Simulation summary

## amorphous InGaZnO4, O atom (bonded to 4 Zn; 2.89 Å from the defect) at an O vacancy (charge 0; the missing O was bonded to 1 Ga and 2 Zn; nearest metals Zn at 1.6 Å, Ga at 1.7 Å, Zn at 1.8 Å, Zn at 2.7 Å and Zn at 3.3 Å)
DFT (r2SCAN) results
remark: not checked against measurements; a learned potential made the glass; with the core hole its sign may differ
initial-state O 1s binding-energy shift (relative to its element's mean in the defect-free film): -0.18 eV
initial-state O 1s binding-energy shift (relative to the same atom without the defect): 0.06 eV